Calculated properties

Q: What does DFT-PBEsol give for the band of the O-H stretch of hydrogen-bonded OH bonded to Si (the lower in wavenumber of 2 such; one mode per cell) at the reacting site after the step O-SiMe3* + SiH(NMe2)3 → O-SiH(NMe2)2* + SiMe3(NMe2) (earlier: SiMe3(NMe2) binds at O-H and loses NMe2 as HNMe2) on α-cristobalite SiO2(101) surface with 4.9 single silanol groups per nm² (in-plane cell area of 1.6 nm²) (remark: such values missed their lab check in r2SCAN+rVV10; the product may have lower forms)?
A: The harmonic frequency ω is 2168 cm-1.